Calculated properties

Calculations on a complex of a substitutional Zn impurity and Li at an interstitial site in diamond cubic elemental silicon [Fd-3m] (charge 0, spin 1/2, about C1 symmetry, nucleus: Si with 4 Si at 2.36 to 2.37 Å, 3.82 Å from the atom with the most spin) with r²SCAN on HSE06 geometries (remark: probably depends on the cell's size) yield a spin density integrated over the atom's Voronoi cell of 0.028 electrons. Calculations on a complex of Al-site C and Al-site C in corundum (aluminium oxide) (charge +3, spin 1/2, about C1 symmetry, nucleus: C with 3 O at 1.26 to 1.31 Å, part of the defect, 2.83 Å from the atom with the most spin) with r²SCAN on HSE06 geometries yield a spin density integrated over the atom's Voronoi cell of 0.000 electrons. Calculations on a complex of C-site B and F at an interstitial site in 4H-carborundum (4H polytype, charge -1, spin 1/2, on the quasi-cubic site of C, about Cs symmetry, nucleus: Si with 3 C at 1.88 to 1.90 Å and 1 B at 1.91 Å, 1.91 Å from the atom with the most spin) with PBEsol on HSE06 geometries (remark: this charge is never the stable one) yield a spin density integrated over the atom's Voronoi cell of 0.054 electrons. With PBEsol on HSE06 geometries, we obtain for Mo on Sn's site in rutile SnO2 [P42/mnm] (charge 0, spin 1, about C2h symmetry, nucleus: Sn with 6 O at 2.06 to 2.07 Å, 3.72 Å from the atom with the most spin, mean of 2 alike) (remark: not a gapped ground state in this method) a spin density integrated over the atom's Voronoi cell of 0.008 electrons. With r²SCAN on HSE06 geometries, we obtain for a complex of a substitutional Ge impurity and a substitutional Mg impurity in diamond (carbon) (charge -1, spin 1/2, about Cs symmetry, nucleus: C with 2 C at 1.44 Å, 1 Mg at 1.81 Å and 1 Ge at 2.01 Å, with the most spin) a spin density integrated over the atom's Voronoi cell of 0.404 electrons. Calculations on a complex of Hf-site Nb and Hf-site Y in monoclinic hafnium dioxide (charge -1, spin 1/2, about C1 symmetry, nucleus: Hf with 7 O at 2.06 to 2.25 Å, 3.44 Å from the atom with the most spin) with DFT-HSE06 yield a spin density integrated over the atom's Voronoi cell of 0.004 electrons and an atomic d spin population ρ$_{d}$ (PAW sphere) of 0.003 electrons. With DD-PBE0 on HSE06 geometries, we obtain for a complex of N-site P and N-site P in wurtzite gallium(III) nitride [P6$_{3}$mc] (charge +1, spin 1/2, about Cs symmetry, nucleus: Ga with 2 N at 1.87 Å and 2 P at 2.23 Å, 2.23 Å from the atom with the most spin) (remark: this charge is never the stable one) a spin density integrated over the atom's Voronoi cell of 0.051 electrons. Calculations on Ru on Ga's site in zinc-blende GaP [F-43m] (charge -1, spin 1, about C3v symmetry, nucleus: P with 1 Ru at 2.30 Å and 3 Ga at 2.33 to 2.37 Å, 2.3 Å from the atom with the most spin, mean of 3 alike) with r²SCAN on HSE06 geometries (remark: the ground state is unsure) yield a spin density integrated over the atom's Voronoi cell of 0.126 electrons.